{"compound": "B2Cl3I3", "space_group": "P-6", "method": "DFT (LDA)", "remark": "doubtful: it relaxed to a cell whose proportions differ from the given one's by over 8%", "lowest zone-center optical phonon frequency (negative if imaginary) [cm-1]": 35.27, "mean clamped-ion dielectric constant": 3.520, "directionally averaged long-wavelength refractive index": 1.876, "signed birefringence (nε − nω)": -0.340}
{"compound": "triclinic SnSc2Si3O11", "space_group": "P1", "method": "r2SCAN+D3(BJ)", "lowest zone-center optical phonon frequency (negative if imaginary) [cm-1]": 65.63}
{"compound": "orthorhombic Ni2S", "space_group": "Cmcm", "system": "at the lattice parameters of Ni2Se", "method": "r2SCAN+rVV10", "lowest zone-center optical phonon frequency (negative if imaginary) [cm-1]": 124.3}
{"compound": "Ta2CrFe", "space_group": "Fm-3m", "system": "+3% biaxial strain in the (001) plane", "method": "DFT-r2SCAN", "lowest zone-center optical phonon frequency (negative if imaginary) [cm-1]": 150.8}
{"compound": "orthorhombic Ta2ZrC", "space_group": "Cmmm", "system": "+2% (001) biaxial strain, out-of-plane dimension fixed", "method": "DFT-PBEsol", "lowest zone-center optical phonon frequency (negative if imaginary) [cm-1]": 110.5}
{"compound": "tetragonal NbCsNa2O4", "space_group": "I-42m", "system": "under biaxial strain of -3% in the (001) plane", "method": "HISS", "lowest zone-center optical phonon frequency (negative if imaginary) [cm-1]": 87.85}
{"compound": "tetragonal PdVTi2", "space_group": "P4_2/mmc", "method": "DFT-r2SCAN", "lowest zone-center optical phonon frequency (negative if imaginary) [cm-1]": 138.6}
{"compound": "trigonal PtHf2S6", "space_group": "P-3m1", "method": "optB88-vdW", "lowest zone-center optical phonon frequency (negative if imaginary) [cm-1]": 21.90}
{"compound": "monoclinic SO3", "space_group": "P2_1/c", "system": "under biaxial strain of +0.75% in the (001) plane", "method": "SevenNet-l3i5+D3(BJ) (machine-learned potential)", "lowest zone-center optical phonon frequency (negative if imaginary) [cm-1]": 33.91}
{"compound": "orthorhombic AgScSrSe3", "space_group": "Cmcm", "method": "DFT-PBEsol", "lowest zone-center optical phonon frequency (negative if imaginary) [cm-1]": 43.68}
{"compound": "LuScCu2O2Te2", "space_group": "P4mm", "system": "on the lattice of LuScCu2O2Se2", "method": "DFT-PBEsol", "lowest zone-center optical phonon frequency (negative if imaginary) [cm-1]": 79.52}
{"compound": "tetragonal Au3Zr2Mg", "space_group": "P4/mmm", "method": "EAM (force field)", "remark": "doubtful: it relaxed to a cell whose proportions differ from the given one's by over 8%", "lowest zone-center optical phonon frequency (negative if imaginary) [cm-1]": 43.19}
{"compound": "monoclinic LiTa2", "space_group": "P2_1/m", "system": "at the lattice parameters of Ta2Cu", "method": "MACE-MPA-0 (machine-learned potential)", "lowest zone-center optical phonon frequency (negative if imaginary) [cm-1]": 50.05}
{"compound": "V2Fe3Al", "space_group": "P4/mmm", "method": "PET-OMat-S (machine-learned potential)", "lowest zone-center optical phonon frequency (negative if imaginary) [cm-1]": 136.5}
{"compound": "rhombohedral VLa2CdO6", "space_group": "R-3", "system": "at the lattice parameters of MgLa2VO6", "method": "DFT-PBEsol", "lowest zone-center optical phonon frequency (negative if imaginary) [cm-1]": -67.97}
{"compound": "monoclinic Zn2Cd2Mg2Se5S", "space_group": "C2", "method": "DFT-r2SCAN", "lowest zone-center optical phonon frequency (negative if imaginary) [cm-1]": 47.26, "mean clamped-ion dielectric constant": 5.485, "directionally averaged long-wavelength refractive index": 2.342}